Cu2O(100) with 5.6 bridging OH per nm² (a model of copper's native oxide), carrying the product of O-H* + Ru(EtCp)(dmpd) → O-Ru(EtCp)* + Hdmpd, reaction Ru(EtCp)* + H2 → RuH* + EtCpH, 10 Pa gas pressure, 1.43 nm² cell by transition-state theory on rev-vdW-DF2//r2SCAN+rVV10 (remark: not checked against measurements; a spin crossing wasn't calculated; the precursor's own reaction is doubtful) => Arrhenius activation energy of the reaction from the adsorbed state at 250 °C 1.05 eV, log10 of the rate constant from the adsorbed state in s⁻¹ at 250 °C 0.3, common logarithm of the rate coefficient for the reverse process (per second) at 250 °C 4.5, log10 of the forward turnover frequency in s⁻¹ at 250 °C, neglecting the reverse reaction -7.6
clean Cu(111), reaction [C6H6N]* + Ru(acac)2(CO)2 → acac* + [C6H6N]Ru(acac)(CO)2 (Ru(acac)2(CO)2 = bis(acetylacetonato)dicarbonylruthenium) at a full inhibitor layer of aniline (bound by aniline → C6H6N* + ½ H2; 5.4 per nm²), less one molecule per cell,, 10 Pa gas pressure, 1.48 nm² cell by transition-state theory on r2SCAN+rVV10 (remark: not checked against measurements; a surface atom is drawn up, over an unknown barrier; an inhibitor lifts off the surface, over an unknown barrier; from a constrained structure, not a true saddle; with estimated vibrations) => Arrhenius activation energy of the reaction from the adsorbed state at 250 °C 3.11 eV, log10(ν / s⁻¹) of the reaction out of the adsorbed state at 250 °C 12.8, log10 of the rate constant from the adsorbed state in s⁻¹ at 250 °C -17.2, log10 of the reaction probability per impingement at T = 250 °C -31.6